crystal & system & method & remark & result \\
\hline
the reaction CH3CH(CH3)OH* → CH3CH(CH2)OH* + H* on Ru(0001) precovered with 1.3 dmpd per nm² & 1.59 nm² cell, dmpd: 2,4-dimethylpentadienyl & harmonic transition-state theory on optB88-vdW//rev-vdW-DF2 & the same calculation in rev-vdW-DF2 missed its lab check on clean surfaces' barriers; any barrier to entering the layer is left out; may be too fast, as any rise to the separated fragments isn't counted & common logarithm of the reaction probability per surface collision from the gas phase at 300 °C, layer blocking not included -3.2 \\
reaction Ti(CH3)Cl3* → TiCl3* + CH3* on Al-terminated γ-TiAl(110) precovered with 6.6 C2H5 per nm² & 1.37 nm² cell & harmonic transition-state theory on optB88-vdW//rev-vdW-DF2 & the same calculation in rev-vdW-DF2 missed its lab check on clean surfaces' barriers; the barrier may be far too high, as the path may not begin at the reactant's lowest pose; the surface itself rearranges; the layer rearranges into a higher form than its reference, and a lower one may exist; may include a further rebuilding of the surface; may be too fast, as any rise to the separated fragments isn't counted & common logarithm of the reaction probability per surface collision from the gas phase at 300 °C, layer blocking not included -30.1 \\
the reaction SiH3Cl* → SiH3* + Cl* on Si-terminated NbSi2(10-12) precovered with 16.3 F per nm² & 1.53 nm² cell & harmonic transition-state theory on rev-vdW-DF2 & this method missed its lab check on clean surfaces' barriers; the layer has a lower arrangement that the search missed; the barrier may be too high, as the path starts above the reactants' lowest state; the saddle has no imaginary mode on a rigid slab; the surface itself rearranges; the layer rearranges into a higher form than its reference, and a lower one may exist; may include a further rebuilding of the surface & common logarithm of the reaction probability per surface collision from the gas phase at 300 °C, layer blocking not included -32.9 \\
C54-TiSi$_{2}$(111) surface step SiH$_{2}$I$_{2}$(a) → SiH$_{2}$I(a) + I(a) (Si-terminated, 3.7 N(CH$_{3}$)$_{2}$/nm² preadsorbed) & 1.36 nm² cell & harmonic transition-state theory on optB88-vdW//rev-vdW-DF2 & the same calculation in rev-vdW-DF2 missed its lab check on clean surfaces' barriers; the layer rearranges into a higher form than its reference, and a lower one may exist; any barrier to entering the layer is left out & common logarithm of the reaction probability per surface collision from the gas phase at 300 °C, layer blocking not included -5.4 \\
reaction Ir(Me-amd)(CO)2* → Ir(Me-amd)(CO)* + CO* on Ir(111) precovered with 7.4 Si per nm² & 1.61 nm² cell, Me-amd: N,N'-dimethylacetamidinate & harmonic transition-state theory on r2SCAN+rVV10//rev-vdW-DF2 & the same calculation in rev-vdW-DF2 missed its lab check on clean surfaces' barriers; the barrier may be far too high, as the path may not begin at the reactant's lowest pose; may be too fast, as any rise to the separated fragments isn't counted & log₁₀ of the surface reaction probability per collision from the gas phase at 300 °C 0.0 \\
dissociation of adsorbed CH$_{3}$CH$_{2}$OH into CH$_{3}$CHOH* and H* on Rh(111) bearing 1.3 hexafluoroacetylacetonate per nm² & 1.57 nm² cell, hfac: hexafluoroacetylacetonate & harmonic transition-state theory on RPBE//rev-vdW-DF2 & any barrier to entering the layer is left out & common logarithm of the reaction probability per surface collision from the gas phase at 300 °C, layer blocking not included -9.3 \\
reaction Ti(CH$_{3}$)Cl$_{3}$* → Ti(CH$_{2}$)Cl$_{3}$* + H* on Al-terminated Al$_{3}$Ti(110) precovered with 5.7 C$_{2}$H$_{5}$ per nm² & 1.4 nm² cell & harmonic transition-state theory on rev-vdW-DF2 & this method missed its lab check on clean surfaces' barriers; the layer rearranges into a higher form than its reference, and a lower one may exist; a lower path may have been missed; may be too fast, as any rise to the separated fragments isn't counted & common logarithm of the reaction probability per surface collision from the gas phase at 300 °C, layer blocking not included -18.2 \\
N$_{2}$H$_{4}$* dissociation to NH$_{2}$NH* + H* on PF$_{3}$/Mo(110) with 3.6 PF$_{3}$ species/nm² & 1.12 nm² cell & harmonic transition-state theory on r2SCAN+rVV10//rev-vdW-DF2 & the same calculation in rev-vdW-DF2 missed its lab check on clean surfaces' barriers; the barrier may be too high, as the path starts above the reactants' lowest state; any barrier to entering the layer is left out & common logarithm of the reaction probability per surface collision from the gas phase at 300 °C, layer blocking not included 0.0 \\
the reaction RuH2(PF3)4* → RuH(PF3)4* + H* on Al-terminated RuAl(100) precovered with 13.6 H per nm² & 1.61 nm² cell & harmonic transition-state theory on r2SCAN+rVV10//rev-vdW-DF2 & the same calculation in rev-vdW-DF2 missed its lab check on clean surfaces' barriers; any barrier to entering the layer is left out; only an estimate, as no saddle converged; may be too fast, as any rise to the separated fragments isn't counted & common logarithm of the reaction probability per surface collision from the gas phase at 300 °C, layer blocking not included 0.0 \\
the reaction Co(Me-amd)2* → Co(CH3NC(CH2)NCH3)(Me-amd)* + H* on Si-terminated CoSi2(111) precovered with 8.1 H per nm² & 1.49 nm² cell, Me-amd: N,N'-dimethylacetamidinate & harmonic transition-state theory on rev-vdW-DF2 & this method missed its lab check on clean surfaces' barriers; the layer has a lower arrangement that the search missed; may be too fast, as any rise to the separated fragments isn't counted & common logarithm of the reaction probability per surface collision from the gas phase at 300 °C, layer blocking not included 0.0 \\
reaction SiCl$_{4}$* → SiCl$_{3}$* + Cl* on Co/Si-terminated CoSi(100) precovered with 1.9 (EtCp) per nm² & 1.56 nm² cell & harmonic transition-state theory on rev-vdW-DF2 & this method missed its lab check on clean surfaces' barriers; any barrier to entering the layer is left out; DFT didn't follow the whole path; may be too fast, as any rise to the separated fragments isn't counted & common logarithm of the reaction probability per surface collision from the gas phase at 300 °C, layer blocking not included -2.3 \\
reaction SiH3N(CH3)2* → SiH2N(CH3)2* + H* on Si-terminated IrSi(011) (axes b < a < c) precovered with 2.5 CH2CHCH2 per nm² & 1.57 nm² cell & harmonic transition-state theory on r2SCAN+rVV10//rev-vdW-DF2 & the same calculation in rev-vdW-DF2 missed its lab check on clean surfaces' barriers; the layer rearranges into a higher form than its reference, and a lower one may exist; any barrier to entering the layer is left out; may be too fast, as any rise to the separated fragments isn't counted & common logarithm of the reaction probability per surface collision from the gas phase at 300 °C, layer blocking not included -3.6 \\
dissociation of adsorbed SiCl$_{4}$ into adsorbed SiCl$_{3}$ and Cl on Br-covered, Si-terminated tetragonal WSi$_{2}$(112) (6.4 Br nm⁻²) & 1.24 nm² cell & harmonic transition-state theory on optB88-vdW//rev-vdW-DF2 & the same calculation in rev-vdW-DF2 missed its lab check on clean surfaces' barriers; the layer has a lower arrangement that the search missed; the surface itself rearranges; counts from the reactant's rearranged layer; the top may be too high, as its layer is in a higher form than the reactant's; may be too fast, as any rise to the separated fragments isn't counted & common logarithm of the reaction probability per surface collision from the gas phase at 300 °C, layer blocking not included -17.0 \\
elementary step Cu(hfac)(cod)* → Cu(cyclo[CH$_{2}$CH$_{2}$CHCHCH$_{2}$CHCHCH])(hfac)* + H* on θ-CuAl$_{2}$(001) (Al termination) precovered with 3.8 CH$_{3}$/nm² & 1.83 nm² cell, cod: 1,5-cyclooctadiene, hfac: hexafluoroacetylacetonate & harmonic transition-state theory on rev-vdW-DF2 & this method missed its lab check on clean surfaces' barriers; the surface itself rearranges; the search may have missed a lower arrangement of the layer; may be too fast, as any rise to the separated fragments isn't counted & common logarithm of the reaction probability per surface collision from the gas phase at 300 °C, layer blocking not included 0.0 \\
step Al(N(CH$_{3}$)$_{2}$)3* ⟶ Al(N(CH$_{3}$)$_{2}$)2* + N(CH$_{3}$)$_{2}$* over Al/Sc-terminated Al$_{3}$Sc(111) bearing 6.9 × 10¹⁴ Cl atoms cm⁻² & 2.03 nm² cell & harmonic transition-state theory on r2SCAN+rVV10//rev-vdW-DF2 & the same calculation in rev-vdW-DF2 missed its lab check on clean surfaces' barriers; may be too fast, as any rise to the separated fragments isn't counted & common logarithm of the reaction probability per surface collision from the gas phase at 300 °C, layer blocking not included -0.2 \\
SiH$_{2}$Cl$_{2}$(a) → SiH$_{2}$Cl(a) + Cl(a) on Si-terminated Mo$_{3}$Si(110) predosed to a coverage of 14.8 F atoms/nm² & 1.35 nm² cell & harmonic transition-state theory on r2SCAN+rVV10//rev-vdW-DF2 & the same calculation in rev-vdW-DF2 missed its lab check on clean surfaces' barriers; the layer has a lower arrangement that the search missed; the surface itself rearranges; counts from the reactant's rearranged layer; the top may be too high, as its layer is in a higher form than the reactant's; may include a further rebuilding of the surface & common logarithm of the reaction probability per surface collision from the gas phase at 300 °C, layer blocking not included -20.9 \\
the reaction Ni(PF3)4* → Ni(PF3)3* + PF3* on Ni/Si-terminated NiSi(111) precovered with 2.6 Si per nm² & 1.54 nm² cell & harmonic transition-state theory on RPBE//rev-vdW-DF2 & may be too fast, as any rise to the separated fragments isn't counted & log₁₀ of the surface reaction probability per collision from the gas phase at 300 °C -18.4 \\